First-principles data

When Bi substituting for Se (site 2 of 2) in BaSc2Se4O12 (P-1) (1 in 8) is calculated with vdW-DF2, the net spin moment of the cell is 1.001 μB and the largest spin moment on one atom is 0.244 μB. We ran r²SCAN on Nb<sub>Ge</sub> in ilmenite-type zinc metagermanate (with 7.14% niobium) and found that its net spin moment of the cell is 0.926 μB and its largest spin moment on one atom is 0.487 μB. We ran HSE12s on Cr<sub>Sb</sub><sup>0</sup> in CrSb<sub>3</sub>S<sub>8</sub> (R-3m, No. 166) (24-atom host supercell) and found that its net spin moment of the cell is 7.482 μB and its largest spin moment on one atom is 3.047 μB. We ran B3PW91 on Vac<sub>P</sub><sup>0</sup> in MgBaPF (P4/nmm, No. 129) (64-atom host supercell) (remark: doubtful) and found that its net spin moment of the cell is 1 μB. We ran r²SCAN on Si substituting for N (site 2 of 3) in Al4N3P (Pm) (1 in 12) and found that its net spin moment of the cell is 1 μB and its largest spin moment on one atom is 0.202 μB. When Er<sub>Bi</sub> in tetragonal zircon bismuth vanadate (I4<sub>1</sub>/amd, No. 141) (1-in-6 replacement) is calculated with PBEsol+SOC (remark: doubtful), the net spin moment of the cell is 2.82 μB, the largest spin moment on one atom is 2.690 μB and the largest orbital moment on one atom, in size is 2.968 μB. We ran GGA-PBEsol on Li<sub>Mg</sub> (site 1 of 2) in InMoMg<sub>2</sub>O<sub>6</sub> (R3, No. 146) (1-in-8 replacement) and found that its net spin moment of the cell is 2.929 μB and its largest spin moment on one atom is 0.469 μB. When a neutral Cr-on-Te antisite (site 1 of 2) in CsCrTe2 (R3m) (28-atom cell) is calculated with r2SCAN+rVV10, the net spin moment of the cell is 29 μB and the largest spin moment on one atom is 4.162 μB. We ran BLYP+U on Ru<sub>Bi</sub> in Bi<sub>2</sub>Si<sub>3</sub>O<sub>9</sub> (P6<sub>3</sub>/m, No. 176) (1-in-4 replacement) and found that its net spin moment of the cell is 0.999 μB and its largest spin moment on one atom is 0.779 μB. When Cl<sub>O</sub> (site 4 of 4) in ZnBa<sub>2</sub>Si<sub>2</sub>O<sub>7</sub> (C2/c, No. 15) (1-in-14 replacement) is calculated with r²SCAN, the net spin moment of the cell is 1 μB and the largest spin moment on one atom is 0.113 μB. We ran LDA on B<sub>C</sub> in CsC<sub>2</sub>O<sub>2</sub> (C2/m, No. 12) (1-in-16 replacement) and found that its net spin moment of the cell is 1 μB and its largest spin moment on one atom is 0.125 μB. When Cr<sub>i</sub><sup>0</sup> in Cr<sub>2</sub>ScRbO<sub>8</sub> (C2/m, No. 12) (36-atom host supercell) is calculated with GGA-PBEsol, the net spin moment of the cell is 6 μB and the largest spin moment on one atom is 2.752 μB. When Ti<sub>W</sub> in h-tungsten trioxide (P6/mmm, No. 191) (with 11.1% titanium) is calculated with r²SCAN (remark: doubtful), the net spin moment of the cell is 0.230 μB and the largest spin moment on one atom is 0.025 μB. When As<sub>Te</sub> (site 1 of 5) in SnPb<sub>6</sub>Se<sub>2</sub>Te<sub>5</sub> (I4mm, No. 107) (with 20% arsenic) is calculated with GGA-PBEsol (remark: doubtful), the net spin moment of the cell is 0.174 μB and the largest spin moment on one atom is 0.079 μB. We ran BEEF-vdW on Fe<sub>Mo</sub> (site 1 of 3) in ordered MoS<sub>0.5</sub>Te<sub>1.5</sub> (P-6m2, No. 187) (1-in-12 replacement) (remark: doubtful) and found that its net spin moment of the cell is 2.085 μB. When P<sub>Te</sub> (site 2 of 2) in Mo<sub>2</sub>WSe<sub>2</sub>Te<sub>4</sub> (P-6m2, No. 187) (1-in-16 replacement) is calculated with r²SCAN (remark: doubtful: the moment doesn't fit the electron count, so bands are partly filled on this k-mesh), the net spin moment of the cell is 0.625 μB and the largest spin moment on one atom is 0.111 μB. We ran HSE on Ti<sub>Mn</sub> in MnInCu<sub>2</sub>Se<sub>4</sub> (I-42m, No. 121) (1-in-4 replacement) and found that its net spin moment of the cell is 13 μB and its largest spin moment on one atom is 4.429 μB. When I<sub>Se</sub> (site 1 of 3) in Cs<sub>2</sub>GeSe<sub>3</sub> (C2/m, No. 12) (1-in-18 replacement) is calculated with r2SCAN+D3(BJ), the net spin moment of the cell is 1 μB and the largest spin moment on one atom is 0.125 μB. When Nb<sub>Sn</sub> in SnSr<sub>2</sub>F<sub>8</sub> (C2/m, No. 12) (1-in-4 replacement) is calculated with r²SCAN, the net spin moment of the cell is 1 μB. We ran HSE12 on Vac<sub>Pd</sub><sup>0</sup> (site 1 of 5) in GaPd<sub>14</sub>Cr (P4/mmm, No. 123) (32-atom host supercell) (remark: doubtful) and found that its net spin moment of the cell is 0.908 μB. We ran HSEsol on Pb substituting for V in paramontroseite VO2 (Pnma) (12.5% Pb) and found that its net spin moment of the cell is 5 μB and its largest spin moment on one atom is 0.907 μB. When Vac<sub>H</sub><sup>0</sup> in a sheet of LaHI<sub>2</sub> (64-atom host supercell) is calculated with GGA-PBEsol, the net spin moment of the cell is 1 μB and the largest spin moment on one atom is 0.070 μB. When Vac<sub>Sb</sub><sup>0</sup> in HSbS<sub>2</sub> (P-1, No. 2) (32-atom host supercell) is calculated with LDA, the net spin moment of the cell is 0.963 μB and the largest spin moment on one atom is 0.190 μB. When F<sub>i</sub><sup>0</sup> in W<sub>6</sub>PCl<sub>17</sub> (Imm2, No. 44) (24-atom host supercell) is calculated with SOGGA11, the net spin moment of the cell is 1 μB and the largest spin moment on one atom is 0.625 μB.